First-principles data

Crystal & Space group & Theory & Result \\
\hline
vaterite LuBO3 & C2/c & PBE0 & E_form -3.23 eV atom⁻¹ \\
AgInSiTe4 & I-4 & DFT-r2SCAN & volume per atom 32.5 A^3/atom \\